{"formula": "BaZnAsF", "sg": "P4/nmm", "xc": "r²SCAN", "Ba RMS displacement per axis at 0 K [Å]": 0.038, "Zn RMS displacement per axis at 0 K [Å]": 0.049, "As RMS displacement per axis at 0 K [Å]": 0.043, "F RMS displacement per axis at 0 K [Å]": 0.065}
{"formula": "Hg3AsSe4I", "sg": "P63mc", "xc": "r²SCAN+rVV10", "Hg RMS displacement per axis at 0 K [Å]": 0.047, "As RMS displacement per axis at 0 K [Å]": 0.047, "Se RMS displacement per axis at 0 K [Å]": 0.046, "I RMS displacement per axis at 0 K [Å]": 0.047}
{"formula": "LaMgAuP2", "sg": "P3m1", "xc": "r²SCAN", "La RMS displacement per axis at 0 K [Å]": 0.035, "Mg RMS displacement per axis at 0 K [Å]": 0.059, "Au RMS displacement per axis at 0 K [Å]": 0.042, "P RMS displacement per axis at 0 K [Å]": 0.050}
{"formula": "Cu3Al", "sg": "Pmmn", "xc": "r²SCAN", "Cu RMS displacement per axis at 0 K [Å]": 0.042, "Al RMS displacement per axis at 0 K [Å]": 0.050}
{"formula": "MgHg2", "sg": "I4/mmm", "xc": "r²SCAN", "Mg RMS displacement per axis at 0 K [Å]": 0.073, "Hg RMS displacement per axis at 0 K [Å]": 0.043}
{"formula": "defect chalcopyrite HgGa2S4", "sg": "I-4", "xc": "r²SCAN", "Hg RMS displacement per axis at 0 K [Å]": 0.043, "Ga RMS displacement per axis at 0 K [Å]": 0.045, "S RMS displacement per axis at 0 K [Å]": 0.052}
{"formula": "ZrPN3", "sg": "C2/c", "xc": "r²SCAN", "Zr RMS displacement per axis at 0 K [Å]": 0.034, "P RMS displacement per axis at 0 K [Å]": 0.037, "N RMS displacement per axis at 0 K [Å]": 0.051}
{"formula": "Ga2Te5", "sg": "C2/m", "xc": "r²SCAN+rVV10", "Ga RMS displacement per axis at 0 K [Å]": 0.048, "Te RMS displacement per axis at 0 K [Å]": 0.043}